Compound; Symmetry; System; Method; Remark; Result; observed
gaseous ReO3Me⁺; -; doublet, rearranged, cation of: methyltrioxorhenium; ωB97X-D3(BJ); -; "zero point energy (ZPE) 1.320 eV; harmonic wavenumber of the lowest-frequency vibration 29 cm-1; max. harmonic vib. freq. 3218 cm-1"; -
amorphous SiO2 with 4.1×10¹⁴ OH/cm²; -; "reaction [C4H12NSi]* + Ru(C6H6)(chd) → [C4H12NSi]Ru(C6H6)* + chd (Ru(C6H6)(chd) = (benzene)(1,3-cyclohexadiene)ruthenium) at a full inhibitor layer of bis(dimethylamino)dimethylsilane (bound by SiMe2(NMe2)2 + H* → SiC4H12N* + C2H7N; 2.1 per nm²), less one molecule per cell,, 1.45 nm² cell"; rev-vdW-DF2//r2SCAN+rVV10; "not checked against measurements; a spectator ligand has slipped on or left its metal; an unconfirmed saddle; one patch of a glass that a learned potential made; the reference layer relaxed to a lower form; the slab has a lower form"; "ETS − E(separated reactants) 1.95 eV; activation barrier from the adsorbed state 2.66 eV"; -
vapor-phase CH3OH addition to MoOF4 producing Mo(CH3O)(OH)F4; -; -; r2SCAN-D4//ωB97X-D3(BJ) (ωB97X-V for some structures); not checked against measurements; ΔH‡ (298 K, singlet path, vs. separated reactants) 51.8 kJ mol⁻¹; -
Al3Zr4; No. 191; -; DFT-PBEsol; -; "unit-cell edge length a 5.3974 angstrom; lattice parameter c 5.3342 angstrom"; a = 5.433, c = 5.39 Å (Z)
single Ga atom on free-standing monolayer 1H-WS2 with a V_WS3 vacancy complex (one W and three neighbouring S, cut from the upper face); -; -; HSE06+rVV10 on r2SCAN+rVV10 geometries; the same calculation in r2SCAN+rVV10 missed its lab check; "E_sheet + E_free atom − E_sheet+atom at the most stable site 3.21 eV; relative energy of the permeation transition state (reference: isolated atom) -2.37 eV; most favourable site energy, adatom on the perfect sheet taken as zero -2.20 eV; saddle-point energy for permeation through the sheet, relative to an adatom on the pristine sheet -1.36 eV"; -
hydroxylated monoclinic ZrO2(-111) with 4.5 bridging OH nm⁻²; -; "reaction [C2H3O2]* + MoO2Cl2 → Cl* + [C2H3O2]MoO2Cl* at a full inhibitor layer of acetic acid (bound by AcOH + OH* → C2H3O2* + H2O; 4.5 per nm²), less one molecule per cell,, 1.33 nm² cell, gas at 10 Pa"; transition-state theory on rev-vdW-DF2//r2SCAN+rVV10; "not checked against measurements; from a constrained structure, not a true saddle; in the adsorbed product the ligand only bridges to the surface; the constraint may raise the top; the product can fall back, so it assumes a further step that takes 1 s; with estimated vibrations"; "log10 of the net turnover frequency in s⁻¹ at 250 °C, neglecting competing reactions -13.0; log10 of the net turnover frequency in s⁻¹ at 400 °C, neglecting competing reactions -12.3; log10 of the net turnover frequency in s⁻¹ at 550 °C, neglecting competing reactions -12.7"; -
gas-phase dissociative ionization e⁻ + AlH(NMe3) → Al(NMe3) + H⁺ + 2 e⁻; -; -; r2SCAN-D4//ωB97X-D3(BJ); not checked against measurements; thermochemical threshold Eth(0 K) 16.60 eV; -
gas-phase dissociative electron attachment e⁻ + HfCp2Me2 → HfCpMe2 + Cp⁻; -; -; B2GP-PLYP-D3(BJ)//ωB97X-D3(BJ); not checked against measurements; thermochemical threshold Eth(0 K) 2.85 eV; -
oxygen vacancy near the interface between nitrided SiO2 and the polar faces of 4H-SiC; -; 1.5 Å into the amorphous SiO2 from interface 2, the C face, (000-1), of 4H-SiC against nitrided SiO2, at a site bonded to 2 Si; HISS; "one site in one model; the same calculation in HSE06 missed its lab check"; effective U for charge state +1 -0.34 eV; -
a-InGaZnO (In:Ga:Zn = 1:1:2); -; O atom (bonded to 1 Ga and 3 Zn at 1.97 to 2.05 Å), defect-free, quenched sample 5; r2SCAN with semicore states; "such values missed their lab check; a learned potential made the glass"; ¹⁷O QCC (C_Q) -3.08 MHz; -
gas-phase dissociation ZnMe(OEt)⁻ → Zn(OEt)⁻ + CH3; -; -; ωB97M-V//ωB97X-D3(BJ); "not checked against measurements; the ion is at best metastable"; dissociation energy (T = 0 K) 1.37 eV; -
the aqueous equilibrium [HfCl3(OH)3]²⁻ + Cl⁻ + H⁺ ⇌ [HfCl4(OH)2]²⁻ + H2O; -; -; PBE0-D3(BJ)/SMD//B3LYP-D4 with 12 explicit outer waters; not checked against measurements, and ωB97M-V/SMD's mean absolute error on binding constants is 1.8 log units; base-10 logarithm of the equilibrium constant at 25 °C 0.6; -